Task: estimate the PET-OMat-S (machine-learned potential) result for monoclinic Pb1 S3 Se1 Sn3 (Cm, monoclinic).
Answer: Hill-averaged shear modulus GH 15.24 GPa, Hill-averaged Young's modulus 39.81 GPa, ω_max(Γ) of the simulation cell 205.9 cm-1, Poisson's ratio νH in the Hill approximation 0.306, longitudinal wave speed cL in a polycrystal 3.068 km s⁻¹ and aggregate shear-wave velocity VS 1.622 km s⁻¹

Q: What does BEEF-vdW give for tetragonal Ag2 Ca1 Se4 (I41/a, tetragonal) (remark: doubtful: it relaxed to a cell whose proportions differ from the given one's by over 8%)?
A: The DOS near EF (about ±0.4 eV) is 0.423 states/eV per atom.

Task: estimate the r2SCAN result for monoclinic As1 Ba4 Br2 Rh1 (P2/m, monoclinic).
Answer: average volume per atom 37 Å³/atom

Q: What does MN12-L give for hexagonal F1 La1 Te1 (P-6m2, hexagonal)?
A: The hole effective mass (harmonic mean over directions) is 0.428 m_0.